Calculated properties

1. Ag3O4, (010)-cut slab, about 9 Å thick, with C for the outermost O: DFT (r2SCAN) density of states N(E) averaged over approximately EF ± 0.2 eV 0.374 states/eV per atom
2. (10-10)-oriented Sc3Ir2In3 surface (P-62m, No. 189), 6.4 Å film: BEEF-vdW density of states N(E) averaged over approximately EF ± 0.2 eV 0.851 states/eV per atom
3. (110)-oriented Zr2NbAg surface (P4/mmm, No. 123), 4.8 Å film: DFT (r2SCAN) density of states N(E) averaged over approximately EF ± 0.2 eV 1.190 states/eV per atom
4. PdCuZnAl, (110)-cut slab, about 11 Å thick: BEEF-vdW density of states N(E) averaged over approximately EF ± 0.2 eV 0.321 states/eV per atom
5. (100)-oriented Ca3PdZn8 surface (C2/m, No. 12), 4.4 Å film: EV93 density of states N(E) averaged over approximately EF ± 0.2 eV 0.561 states/eV per atom
6. Au3Ag2In3 (P63/mcm), (10-11) surface, 11.0 Å film: DFT (r2SCAN) density of states N(E) averaged over approximately EF ± 0.2 eV 0.323 states/eV per atom
7. Ta2MoGa (P4/mmm), (110) surface, 4.7 Å film: r²SCAN+SOC density of states N(E) averaged over approximately EF ± 0.2 eV 0.844 states/eV per atom
8. ZrTiSn, (001)-cut slab, about 8 Å thick (on the ordered crystal's own axes): WC density of states N(E) averaged over approximately EF ± 0.2 eV 1.316 states/eV per atom, spin polarization near the Fermi level -14.08 %, maximum local spin moment 0.427 μ_B
9. (100)-oriented CaPt2Ga2 surface (P4/nmm, No. 129), 8.2 Å film: r²SCAN+rVV10 density of states N(E) averaged over approximately EF ± 0.2 eV 0.431 states/eV per atom
10. (010)-oriented Mg2Pd3As2 surface (C2/m, No. 12), 9.2 Å film: DFT (PBEsol) density of states N(E) averaged over approximately EF ± 0.2 eV 0.451 states/eV per atom
11. SrCaSi4 (P-3m1): BEEF-vdW density of states N(E) averaged over approximately EF ± 0.2 eV 0.173 states/eV per atom
12. AuSn (Pnma), (110) surface, 9.9 Å film: WC (remark: doubtful) density of states N(E) averaged over approximately EF ± 0.2 eV 0.388 states/eV per atom